With r2SCAN+rVV10, we obtain for K3ScBr6 (potassium scandium bromide) in P21/c, no. 14 a ⟨q_Bader⟩(K) of 0.85 e, a ⟨q_Bader⟩(Sc) of 1.94 e and a ⟨q_Bader⟩(Br) of -0.75 e. Calculations on CaIr2In5 intermetallic in Immm, no. 71 with r2SCAN meta-GGA yield a ⟨q_Bader⟩(Ca) of 1.45 e, a ⟨q_Bader⟩(Ir) of -1.43 e and a ⟨q_Bader⟩(In) of 0.28 e. Calculations on NbCuGe (niobium copper germanide) in I4/mmm, no. 139 with r2SCAN meta-GGA yield a ⟨q_Bader⟩(Nb) of 1.00 e, a ⟨q_Bader⟩(Cu) of -0.13 e and a ⟨q_Bader⟩(Ge) of -0.87 e. Calculations on SrAgAl3 in I4mm with r2SCAN meta-GGA yield a ⟨q_Bader⟩(Sr) of 1.35 e, a ⟨q_Bader⟩(Ag) of -1.81 e and a ⟨q_Bader⟩(Al) of 0.15 e. Calculations on Ca2GaSn intermetallic in Amm2, no. 38 with r2SCAN meta-GGA yield a ⟨q_Bader⟩(Ca) of 1.37 e, a ⟨q_Bader⟩(Ga) of -1.19 e and a ⟨q_Bader⟩(Sn) of -1.54 e. Calculations on pyrochlore Y2V2O7 with r2SCAN+U yield a ⟨q_Bader⟩(Y) of 2.26 e, a ⟨q_Bader⟩(V) of 2.26 e and a ⟨q_Bader⟩(O) of -1.29 e. With r2SCAN meta-GGA, we obtain for TlLuBeS3 in Cmcm a ⟨q_Bader⟩(Tl) of 0.69 e, a ⟨q_Bader⟩(Lu) of 1.98 e, a ⟨q_Bader⟩(Be) of 1.67 e and a ⟨q_Bader⟩(S) of -1.45 e. Calculations on TiV2C (titanium vanadium carbide) in Cmcm, no. 63 with r2SCAN meta-GGA yield a ⟨q_Bader⟩(Ti) of 1.15 e, a ⟨q_Bader⟩(V) of 0.36 e and a ⟨q_Bader⟩(C) of -1.88 e. With r2SCAN meta-GGA, we obtain for CoBe4Ga intermetallic in F-43m, no. 216 a ⟨q_Bader⟩(Co) of -1.37 e, a ⟨q_Bader⟩(Be) of 1.42 e and a ⟨q_Bader⟩(Ga) of -0.24 e. Calculations on Zr6CBr12 in R-3 with r2SCAN+rVV10 yield a ⟨q_Bader⟩(Zr) of 1.74 e, a ⟨q_Bader⟩(C) of -2.52 e and a ⟨q_Bader⟩(Br) of -0.66 e. With r2SCAN+rVV10, we obtain for K3La2CeSe6 (potassium lanthanum cerium selenide) in C2/m, no. 12 a ⟨q_Bader⟩(K) of 0.80 e, a ⟨q_Bader⟩(La) of 1.86 e, a ⟨q_Bader⟩(Ce) of 1.82 e and a ⟨q_Bader⟩(Se) of -1.32 e. With r2SCAN meta-GGA, we obtain for Ni2PtZn intermetallic in I4/mmm, no. 139 a ⟨q_Bader⟩(Ni) of 0.14 e, a ⟨q_Bader⟩(Pt) of -0.77 e and a ⟨q_Bader⟩(Zn) of 0.50 e. Calculations on Fe3Rh intermetallic in Fm-3m, no. 225 with r2SCAN meta-GGA yield a ⟨q_Bader⟩(Fe) of 0.29 e and a ⟨q_Bader⟩(Rh) of -0.88 e. Calculations on ScPd6Ga2 in C2/m with r2SCAN meta-GGA yield a ⟨q_Bader⟩(Sc) of 1.64 e, a ⟨q_Bader⟩(Pd) of -0.44 e and a ⟨q_Bader⟩(Ga) of 0.50 e. With r2SCAN meta-GGA, we obtain for Y3Mg7 intermetallic in C2/m, no. 12 a ⟨q_Bader⟩(Y) of 0.94 e and a ⟨q_Bader⟩(Mg) of -0.40 e. Calculations on Mg8NiPt2 intermetallic in Immm, no. 71 with r2SCAN meta-GGA yield a ⟨q_Bader⟩(Mg) of 1.47 e, a ⟨q_Bader⟩(Ni) of -3.84 e and a ⟨q_Bader⟩(Pt) of -3.95 e. Calculations on CuZnP2O7 in P21/c, no. 14 with r2SCAN+U yield a ⟨q_Bader⟩(Cu) of 1.35 e, a ⟨q_Bader⟩(Zn) of 1.48 e, a ⟨q_Bader⟩(P) of 3.89 e and a ⟨q_Bader⟩(O) of -1.52 e. With r2SCAN meta-GGA, we obtain for HgVAsO6 in P312, no. 149 a ⟨q_Bader⟩(Hg) of 1.28 e, a ⟨q_Bader⟩(V) of 2.37 e, a ⟨q_Bader⟩(As) of 2.89 e and a ⟨q_Bader⟩(O) of -1.09 e. With r2SCAN+rVV10, we obtain for C14H16O4 in P-1 a ⟨q_Bader⟩(C) of 0.24 e, a ⟨q_Bader⟩(H) of 0.08 e and a ⟨q_Bader⟩(O) of -1.18 e. With r2SCAN meta-GGA, we obtain for LaInGaSn in Pmmm a ⟨q_Bader⟩(La) of 1.28 e, a ⟨q_Bader⟩(In) of -0.22 e, a ⟨q_Bader⟩(Ga) of -0.45 e and a ⟨q_Bader⟩(Sn) of -0.60 e. Calculations on Cu3Au13 intermetallic in Amm2, no. 38 with r2SCAN meta-GGA yield a ⟨q_Bader⟩(Cu) of 0.41 e and a ⟨q_Bader⟩(Au) of -0.09 e. Calculations on C3HClS3 in P21/c, no. 14 with r2SCAN+rVV10 yield a ⟨q_Bader⟩(C) of -0.31 e, a ⟨q_Bader⟩(H) of 0.16 e, a ⟨q_Bader⟩(S) of 0.31 e and a ⟨q_Bader⟩(Cl) of -0.17 e. Calculations on YAuGa3 intermetallic in I-4m2, no. 119 with r2SCAN meta-GGA yield a ⟨q_Bader⟩(Y) of 1.69 e, a ⟨q_Bader⟩(Au) of -1.14 e and a ⟨q_Bader⟩(Ga) of -0.18 e. Calculations on CuRuO3 (copper ruthenium oxide) in Im-3, no. 204 with r2SCAN+U yield a ⟨q_Bader⟩(Cu) of 1.11 e, a ⟨q_Bader⟩(Ru) of 1.92 e and a ⟨q_Bader⟩(O) of -1.01 e. Calculations on Cs3HICl in P21/m with r2SCAN+rVV10 yield a ⟨q_Bader⟩(Cs) of 0.81 e, a ⟨q_Bader⟩(H) of -0.74 e, a ⟨q_Bader⟩(I) of -0.81 e and a ⟨q_Bader⟩(Cl) of -0.86 e. With r2SCAN meta-GGA, we obtain for Ca2Au3AlGe4 (calcium gold aluminum germanide) in P-4m2, no. 115 a ⟨q_Bader⟩(Ca) of 1.45 e, a ⟨q_Bader⟩(Au) of -1.02 e, a ⟨q_Bader⟩(Al) of 1.64 e and a ⟨q_Bader⟩(Ge) of -0.37 e. With r2SCAN meta-GGA, we obtain for BaSrH2Se in Cmcm, no. 63 a ⟨q_Bader⟩(Ba) of 1.47 e, a ⟨q_Bader⟩(Sr) of 1.48 e, a ⟨q_Bader⟩(H) of -0.74 e and a ⟨q_Bader⟩(Se) of -1.47 e. With r2SCAN meta-GGA, we obtain for Tl2TiCl2F4 in C2/m, no. 12 a ⟨q_Bader⟩(Tl) of 0.85 e, a ⟨q_Bader⟩(Ti) of 2.42 e, a ⟨q_Bader⟩(Cl) of -0.65 e and a ⟨q_Bader⟩(F) of -0.71 e. Calculations on CaMgAgGa2 in I-4m2 with r2SCAN meta-GGA yield a ⟨q_Bader⟩(Ca) of 1.39 e, a ⟨q_Bader⟩(Mg) of 1.50 e, a ⟨q_Bader⟩(Ag) of -0.88 e and a ⟨q_Bader⟩(Ga) of -1.00 e. Calculations on Fe6NiRh5 intermetallic in Immm, no. 71 with r2SCAN meta-GGA yield a ⟨q_Bader⟩(Fe) of 0.63 e, a ⟨q_Bader⟩(Ni) of -0.27 e and a ⟨q_Bader⟩(Rh) of -0.70 e. Calculations on V2GaGe2 (vanadium gallium germanide) in Cmce, no. 64 with r2SCAN meta-GGA yield a ⟨q_Bader⟩(V) of 0.77 e, a ⟨q_Bader⟩(Ga) of -0.35 e and a ⟨q_Bader⟩(Ge) of -0.59 e. Calculations on MgNbRu2 in Fm-3m with r2SCAN meta-GGA yield a ⟨q_Bader⟩(Mg) of 1.59 e, a ⟨q_Bader⟩(Nb) of 1.16 e and a ⟨q_Bader⟩(Ru) of -1.37 e.